Calculated properties

1. amorphous In-Ga-Zn oxide (In:Ga:Zn = 10:1:1), In atom (with a share of the trapped electrons; neighbours O at 2.15, 2.16, 2.26 and 2.28 Å; nearest metal In at 3.10 Å; 4.09 Å from the defect) at interstitial H (charge -1; as a hydroxyl; nearest metals In at 2.7 Å, In at 2.8 Å, Zn at 2.9 Å, In at 3.2 Å and In at 3.3 Å): LAK on r2SCAN geometries (remark: such values missed their lab check, which had only other elements; a learned potential made the glass; it may ionize in a larger cell; metals trap two of the electrons, and in HSE06 such forms are almost never as stable as charge +1) quadrupole coupling constant C_Q of ¹¹⁵In -187 MHz, EFG asymmetry parameter η 0.55
2. amorphous In-Ga-O with In:Ga = 2:1, In atom (bonded to 6 O; 3.78 Å from the defect) at interstitial H (charge -1; as a hydroxyl; nearest metals Ga at 2.5 Å, In at 2.6 Å, In at 2.7 Å, Ga at 2.8 Å and In at 3.5 Å): LAK on r2SCAN geometries (remark: such values missed their lab check, which had only other elements; a learned potential made the glass; it may ionize in a larger cell; metals trap two of the electrons, and in HSE06 such forms are almost never as stable as charge +1) quadrupole coupling constant C_Q of ¹¹⁵In -159 MHz
3. a-In–Ga–Zn–O with cation ratio In:Ga:Zn = 3:1:1, In atom (bonded to 6 O; 3.69 Å from the defect) at an O vacancy holding one H (charge -1; as H on metal; the missing O was bonded to 2 In and 1 Ga; nearest metals In at 2.0 Å, Ga at 2.2 Å, In at 2.3 Å, In at 3.4 Å and Ga at 3.6 Å): LAK on r2SCAN geometries (remark: such values missed their lab check, which had only other elements; a learned potential made the glass; metals trap two of the electrons, and in HSE06 such forms are almost never as stable as charge +1) quadrupole coupling constant C_Q of ¹¹⁵In -244 MHz
4. a-In–Ga–Zn–O with cation ratio In:Ga:Zn = 5:1:3, In atom (neighbours O at 2.07, 2.09, 2.09, 2.16 and 2.24 Å; nearest metal Zn at 2.98 Å; 2.87 Å from the defect) at interstitial H (charge +1; as a hydroxyl; nearest metals Ga at 2.5 Å, In at 2.6 Å, In at 2.6 Å, In at 2.9 Å and In at 3.1 Å): r2SCAN (remark: such values missed their lab check, which had only other elements; a learned potential made the glass) quadrupole coupling constant C_Q of ¹¹⁵In 186 MHz, EFG asymmetry parameter η 0.78
5. amorphous In-Ga-O with In:Ga = 1:1, In atom (bonded to 5 O; 3.36 Å from the defect) at an O vacancy (charge 0; the missing O was bonded to 3 Ga; nearest metals Ga at 1.5 Å, Ga at 1.6 Å, Ga at 2.4 Å, In at 3.4 Å and Ga at 3.4 Å): LAK on r2SCAN geometries (remark: such values missed their lab check, which had only other elements; a learned potential made the glass) quadrupole coupling constant C_Q of ¹¹⁵In 262 MHz
6. a-In–Ga–Zn–O with cation ratio In:Ga:Zn = 1:2:1, In atom (bonded to 6 O; 2.63 Å from the defect) at interstitial H (charge -1; as a hydroxyl; nearest metals In at 2.6 Å, In at 2.6 Å, Ga at 2.7 Å, Ga at 2.8 Å and Ga at 3.0 Å): r2SCAN (remark: such values missed their lab check, which had only other elements; a learned potential made the glass; metals trap two of the electrons, and in HSE06 such forms are almost never as stable as charge +1; includes a lasting rearrangement of the glass) quadrupole coupling constant C_Q of ¹¹⁵In -164 MHz, EFG asymmetry parameter η 0.85
7. amorphous In-Zn oxide (In:Zn = 2:1), In atom (bonded to 5 O; 3.42 Å from the defect) at an O vacancy (charge +2; the missing O was bonded to 3 In; nearest metals In at 2.0 Å, In at 2.5 Å, In at 3.4 Å, In at 3.5 Å and In at 3.7 Å): r2SCAN (remark: such values missed their lab check, which had only other elements; a learned potential made the glass) quadrupole coupling constant C_Q of ¹¹⁵In 143 MHz, EFG asymmetry parameter η 0.10
8. a-In–Ga–Zn–O with cation ratio In:Ga:Zn = 4:2:3, In atom (bonded to 4 O; 2.86 Å from the defect) at an O vacancy with one H 2.7 Å away (charge -1; as H on metal; the missing O was bonded to 1 In, 1 Ga and 1 Zn; the metals nearest to the vacant site are Zn at 1.8 Å, In at 1.8 Å, In at 2.8 Å, In at 2.9 Å and Ga at 3.1 Å): HSE06 on r2SCAN geometries (remark: such values missed their lab check, which had only other elements; a learned potential made the glass; metals trap two of the electrons, and in HSE06 such forms are almost never as stable as charge +1) quadrupole coupling constant C_Q of ¹¹⁵In 321 MHz